Calculated properties

Q: What does transition-state theory on rev-vdW-DF2//r²SCAN+rVV10 (no better than guessing on published processes) give for the initial uptake of methoxo(methyl)bis(methylcyclopentadienyl)hafnium with no inhibitor on Si(100)-(2×1), with one NH2 and one H on each dimer, and every NH2 on the same side of the row versus amorphous SiO2 with 4.1 OH per nm² (precursor at 10 Pa) (remark: this method missed its lab check on sticking probabilities; first steps on ideal surfaces, not a film's selectivity; one patch of a glass that a learned potential made; the reference surface relaxed to a lower form; the slab has a lower form; this approach missed its lab check on selectivity)?
A: The lg[R(nitrided Si)/R(SiO₂)], T = 150 °C is -12.1, the lg[R(nitrided Si)/R(SiO₂)], T = 250 °C is -10.5 and the lg[R(nitrided Si)/R(SiO₂)], T = 350 °C is -8.9.